Al₂O₃ [R3̄c, No. 167], corundum lattice, loaded perpendicular to (0001) at constant lateral cell dimensions
functional: r²SCAN
distance between the Al-O neighbours that the load stretches most (at 0% tensile strain): 1.967 Å
distance between the Al-O neighbours that the load stretches most (at 1.2% tensile strain): 1.976 Å
distance between the Al-O neighbours that the load stretches most (at 3% tensile strain): 1.988 Å
distance between the Al-O neighbours that the load stretches most (at 6% tensile strain): 2.011 Å
distance between the Al-O neighbours that the load stretches most (at 9% tensile strain): 2.038 Å
distance between the Al-O neighbours that the load stretches most (at 12% tensile strain): 2.069 Å